DFT results

SrLaIrO6 (P-31c), 193Ir Mössbauer spectrum by r²SCAN → Ir Mössbauer ΔE$_Q$ 1.33 mm/s, electric field gradient V$_{zz}$ at Ir 8.61 ×10²¹ V/m², η of the EFG at Ir 0.00
Zr$_{0.5}$Pt$_{0.3}$Cu$_{0.12}$B$_{0.08}$ glass by r²SCAN (remark: a learned potential made the glass; the density missed its lab check) → mean coordination by solid-angle shells 11.757, mean bond length by solid-angle shells 2.935 Å
C$_6$ON$_2$S$_4$F (No. 36) by r2SCAN+rVV10 → net spin moment 0.00 Bohr magnetons per atom
IrPtCa$_2$O$_6$ (No. 12) by r²SCAN → inverse volume compressibility 173 GPa
Pu$_2$MnLiO$_8$ (No. 65) by r²SCAN → cell volume per atom 11.9 Å^3/atom
Pt$_4$La$_2$Ca$_3$ (No. 14) by r²SCAN → η of the EFG at La 0.37
AuYSrTe$_3$ (No. 11) by r2SCAN+SOC (remark: The undoped crystal's own electrons and holes change the coefficient by 10 μV/K or more up to 10¹⁸ per cm³ at 600 K and up to 10¹⁹ at 900 K, and the second set's often at heavier doping and lower temperature too. Those values hang on the gap, and on giving electrons and holes the same relaxation time. r2SCAN usually makes a gap too narrow. HSE06 gives these bands a gap of 0.79 eV) → S$_{undoped}$(300 K) 15 uV/K
GeF$_2$ (No. 19) by r2SCAN+rVV10 → rms atomic displacement of germanium per Cartesian direction at 0 K 0.050 angstrom, rms atomic displacement of fluorine per Cartesian direction at 0 K 0.076 angstrom